Computed values

| Formula | Symmetry | System | Functional | Remark | Result |
|---|---|---|---|---|---|
| VSi2 | P6222 | He trapped at a vacancy of V, He next to 10 Si and 4 V | r2SCAN | - | vibrational energy ħω of He in the fixed host (lowest of three modes) 69 meV; vibrational energy ħω of He in the fixed host (middle of three modes) 77 meV; vibrational energy ħω of He in the fixed host (highest of three modes) 78 meV |
| GaP | - | Cd_Ga-Vac_P, lowest-energy configuration for each charge state | HSE06 | not checked against measurements | lowest principal value of the elastic dipole (positive if it expands the crystal) (charge -1, Fermi level at the valence band top) -11.9 eV; middle principal value of the elastic dipole (positive if it expands the crystal) (charge -1, Fermi level at the valence band top) -8.0 eV; highest principal value of the elastic dipole (positive if it expands the crystal) (charge -1, Fermi level at the valence band top) 0.1 eV |
| amorphous oxide with a metal composition of In:Ga:Zn = 2:1:2 | - | Zn atom (bonded to 4 O; 3.85 Å from the defect) at an O vacancy (charge 0; the missing O was bonded to 2 In and 1 Ga; nearest metals In at 1.5 Å, In at 2.0 Å, Ga at 2.1 Å, Ga at 3.2 Å and Zn at 3.4 Å) | HSE06 on r²SCAN geometries | such values missed their lab check; a learned potential made the glass | quadrupole coupling C_Q of ⁶⁷Zn 28.1 MHz |
| GaN | - | Mg_Ga-F_i, charge -1, spin 1/2, about Cs symmetry, nucleus: N with 3 Ga at 1.89 to 1.95 Å, with the most spin | r²SCAN on HSE06 geometries | - | quadrupole coupling eQVzz/h of ¹⁴N 3.79 MHz; net spin on the atom (in its Voronoi cell) 0.779 electrons |
| α-cristobalite SiO2(101) with 4.9 single silanols per nm² | - | Sb atom (in C2H7NOSb; bonded to O and N, and to O of the surface) of the adsorbed product of the step O-Sb(NMe2)2* + H2O → O-Sb(NMe2)(OH)* + HNMe2 (earlier: Sb(NMe2)3 binds at O-H and loses NMe2 as HNMe2), coverage 0.61 per nm² | r²SCAN on r²SCAN+rVV10 geometries | the product may have lower forms; less sure, as electrons probably drifted into a level that the hole pulls down | Bader charge of Sb (with the core hole, counting its charge) 2.18 e; adsorbate's gain of Bader electrons with the core hole (which overstates the charge transfer) 0.22 |
| CF2 adsorbed on Co(0001), with a full layer of H in fcc hollows | - | coverage 1.19 per nm², reacted: CHF2 (with H from the surface, on Co) | vdW-DF2 | not checked against measurements; other products may be lower | reactive adsorption energy from the gas (negative if exothermic) -1.55 eV |
| Ni solute at the fcc Rh Σ3 (111)[1-10] STGB (coherent twin) | - | taking the place of rhodium atoms, 1.33 solute atoms per square nanometre | PBEsol | the functionals differ on the solute's moment | magnetic moment of the Ni solute 0.00 μB |
| amorphous InGaZnO4 of low density (5.53 g/cm³) | - | Ga atom (with a share of the trapped electrons; neighbours O at 1.87, 1.91 and 1.92 Å; nearest metal Zn at 2.49 Å; 1.89 Å from the defect) at an O vacancy holding one H (charge -1; as H on metal; the missing O was bonded to 1 Ga and 2 Zn; nearest metals Zn at 1.2 Å, Zn at 1.8 Å, Ga at 1.9 Å, Zn at 3.3 Å and Ga at 3.8 Å) | r2SCAN | a learned potential made the glass; it may ionize in a larger cell; metals trap two of the electrons, and in HSE06 such forms are almost never as stable as charge +1 | gain of s electrons in the atom's sphere (relative to the same atom without the defect) 0.13 |
| an α-In2Se3-type monolayer of AlGaSe3 (Se-Al-Se-Ga-Se from the bottom) | - | the polar form is the one with its fourfold metal below, in the reversed form with its fourfold metal above, on the polar form's lattice | PBEsol | not checked against measurements | valence band maximum relative to the vacuum above -4.863 eV; conduction band minimum relative to the vacuum above -3.697 eV |
| amorphous In-Zn oxide (In:Zn = 1:3) | - | Zn atom (bonded to 4 O; 3.97 Å from the defect) at interstitial H (charge +1; as a hydroxyl; nearest metals Zn at 2.4 Å, Zn at 2.5 Å, Zn at 2.7 Å, In at 2.8 Å and Zn at 3.0 Å) | LAK on r²SCAN geometries | such values missed their lab check; a learned potential made the glass | quadrupole coupling C_Q of ⁶⁷Zn -21.5 MHz |
| amorphous oxide with a metal composition of In:Ga:Zn = 1:3:6 | - | Ga atom (bonded to 5 O; to 4 O without the defect; 2.64 Å from the defect) at interstitial H (charge -1; as a hydroxyl; nearest metals Zn at 2.6 Å, Zn at 2.6 Å, Zn at 2.6 Å, Ga at 2.6 Å and Zn at 2.8 Å) | r2SCAN | such values missed their lab check; a learned potential made the glass; it may ionize in a larger cell; metals trap two of the electrons, and in HSE06 such forms are almost never as stable as charge +1; includes a lasting rearrangement of the glass | quadrupole coupling C_Q of ⁷¹Ga 10.9 MHz; field-gradient asymmetry η 0.89 |
| Si–C bond cleavage in the SiC or SiCO cluster model Si(OH)3-CH2SiH3 by HF2⁻ in aqueous solution | - | associative pathway, 3 additional explicit waters, etchant concentration 1 mol/L | ωB97M-V/SMD//B3LYP-D4 | this method missed its lab check | electronic energy of the reactant complex relative to the separated reactants -60.6 kJ/mol |
| gaseous Si(SiCl3)Cl2 | - | name: dichloro(trichlorosilyl)silicon | G0W0@ωB97X-D3(BJ)//ωB97X-D3(BJ) | not checked against measurements | binding energy of occupied level 1 (counted from the highest, with levels of like energy grouped) 8.9 eV; binding energy of occupied level 2 (counted from the highest, with levels of like energy grouped) 11.1 eV; binding energy of occupied level 3 (counted from the highest, with levels of like energy grouped) 11.5 eV; binding energy of occupied level 4 (counted from the highest, with levels of like energy grouped) 12.1 eV; binding energy of occupied level 5 (counted from the highest, with levels of like energy grouped) 12.4 eV; binding energy of occupied level 6 (counted from the highest, with levels of like energy grouped) 12.7 eV |
| gaseous RuH(CO)3 | - | name: tricarbonylhydridoruthenium | binary-encounter-Bethe (BEB) theory on G0W0 levels//ωB97X-D3(BJ) | not checked against measurements | total electron-impact ionization cross section at 10 eV 0.233 Å²; total electron-impact ionization cross section at 12 eV 1.15 Å²; total electron-impact ionization cross section at 15 eV 2.51 Å²; total electron-impact ionization cross section at 20 eV 5.35 Å²; total electron-impact ionization cross section at 30 eV 10.0 Å²; total electron-impact ionization cross section at 50 eV 14.1 Å² |
| interstitial C atom in the vicinity of the a-HfO2/a-InGaZn4O7 interface | - | 1.1 Å into the amorphous InGaZn4O7 from interface 2, bonded to 3 O at charge +4, bonded to 1 In + 2 O at charge 0, Fermi level at the VBM of amorphous InGaZn4O7, against graphite | r2SCAN | one site in one model; not converged with the cell's size; an unsure charge correction; its depth differs with its charge; not checked against measurements | formation energy (charge +4) -5.86 eV |
| amorphous oxide with a metal composition of In:Ga:Zn = 1:4:1 | - | O atom (bonded to 1 In, 1 Ga and 1 Zn; 2.69 Å from the defect) at interstitial H (charge -1; as H on metal; nearest metals Ga at 1.8 Å, In at 1.9 Å, Ga at 2.8 Å, Ga at 3.0 Å and Zn at 3.2 Å) | r2SCAN | such values missed their lab check; a learned potential made the glass; usually not the lowest form at this charge | quadrupole coupling C_Q of ¹⁷O 2.70 MHz; field-gradient asymmetry η 0.18 |
| HI* dissociation into H* and I* on F-covered Mo(110) (10.7 F atoms nm⁻²) | - | 1.12 nm² surface supercell | r²SCAN+rVV10//rev-vdW-DF2 | the same calculation in rev-vdW-DF2 missed its lab check on clean surfaces' barriers; an adsorbed state may be short-lived; the layer has a lower arrangement that the search missed; the layer rearranges into a higher form than its reference, and a lower one may exist; the saddle is mainly another motion than the bond's breaking | activation barrier from the adsorbed reactant 0.08 eV |
| amorphous In-Zn-O with In:Zn = 5:1 | - | O atom (neighbours In at 2.01 Å (which has 5 O), In at 2.08 Å (5 O), In at 2.09 Å (6 O)), no defects, quench #1, broadening = 1 eV, energy calibrated to expt. ZnO peak | r²SCAN with half a core hole | such values missed their lab check; a learned potential made the glass | onset of the O K-edge absorption (where the cross-section reaches 0.25 Mb) 531.47 eV; centroid of the O K-edge absorption (over 528 to 548 eV) 538.41 eV; peak energy of the O K-edge absorption (1st of 3 peaks) 533.8 eV; peak energy of the O K-edge absorption (2nd of 3 peaks) 536.7 eV; peak energy of the O K-edge absorption (3rd of 3 peaks) 543.0 eV |
| initially bare TiN(100), then modified (added O: 16.8 per nm²) | - | recoil ejection of O from the surface, kick along the outward normal to the O atom, which has 2 O-Ti bonds to the surface and lies 3.24 Å below the highest atom, 0.71 nm² cell at 0 K, one trajectory after a recoil of 10.56 eV | r²SCAN molecular dynamics | - | magnetic moment within the O's atomic spheres (at 4.87 fs) 0.00 μB; magnetic moment within the O's atomic spheres (at 10.35 fs) 0.00 μB; magnetic moment within the O's atomic spheres (at 15.91 fs) 0.60 μB; magnetic moment within the O's atomic spheres (at 24.33 fs) 0.87 μB; magnetic moment within the O's atomic spheres (at 34.95 fs) 1.03 μB; magnetic moment within the O's atomic spheres (at 47.65 fs) 1.15 μB |
| anatase TiO2(001) hydroxylated to 4.7 terminal OH groups/nm² | - | surface O atom (bonded to H and Ti, and to Ti of the adsorbate; donating an H bond to O; 0.2 Å below the adsorbate-free surface's top heavy atom) beside the adsorbed product of the step O-H* + TiF4 → O-TiF3* + HF, θ = 0.78 nm⁻² | PBEsol ΔSCF on r²SCAN+rVV10 geometries | its lab check passed, but had no case like this; the real surface's full reconstruction is left out; the product may have lower forms | core-level O 1s binding energy (from the vacuum level of the adsorbate-free surface, calibrated to one measured line) 536.82 eV; core-level O 1s binding-energy shift (relative to the substrate's own line) 1.13 eV |
| m-ZrO2(-111)-supported Co_4 cluster (bare support) | - | lowest-energy structure found, unreacted with the surface | HSE06+D3(BJ)//r²SCAN+rVV10 | the same calculation in r2SCAN+rVV10 missed its lab check; rests on an intact structure that is metastable against reacting with the surface | binding energy per atom against isolated adatoms (positive if bound) 0.80 eV |
| bilayer of α-In2Se3-type In2S3 (fourfold side down) on α-In2Se3-type In2S3 (fourfold side up) in AcBbA AbBcA stacking | - | biaxially strained by +2%, stacking written from the bottom layer up, anion sites capitalized | LDA | not checked against measurements; a layer's own planes slip at some shifts, so it may keep its form only by symmetry | energy relative to AcBbA BcCaB stacking 89.99 meV per unit cell; interlayer spacing between the facing atomic planes 3.693 Å |
| bare MgO(100) | - | recoil ejection of Mg from the surface, kick 25° from the outward normal at a random open azimuth to the Mg atom, which has 5 Mg-O bonds to the surface and lies 0.04 Å below the highest atom, 1.41 nm² cell at 0 K, one trajectory after a recoil of 16.2 eV | r²SCAN molecular dynamics | - | rise of the Mg (at 49.93 fs) 3.53 Å; rise of the Mg (at 64.07 fs) 4.04 Å; rise of the Mg (at 80.22 fs) 4.50 Å; rise of the Mg (at 102.54 fs) 5.00 Å |
| β-Si3N4 | P63/m | Ag on Si's site, charge -1, spin 1, about Cs symmetry, nucleus: Si with 4 N at 1.69 to 1.74 Å, 3.19 Å from the atom with the most spin, mean of 2 alike | HSE06 | the isotropic part lacks core polarization | principal ²⁹Si hyperfine value (smallest in size) 4.87 MHz; principal ²⁹Si hyperfine value (middle in size) 7.17 MHz; principal ²⁹Si hyperfine value (largest in size) 7.47 MHz |